Computed values

With DFT-PBE, we obtain for ScZr3(111) surface [Pm-3m] a surface energy γ of 1.40 J m-2.
Calculations on BiTh2N2(103) surface [I4/mmm] with r²SCAN+rVV10 yield a surface energy γ of 1.07 J m-2.
Calculations on HfTa(001) surface [Cmme] with r²SCAN+rVV10 yield a surface energy γ of 2.00 J m-2.
With DFT-r2SCAN, we obtain for LaRu3Si2(10-10) surface [P6/mmm] a surface energy γ of 2.20 J m-2.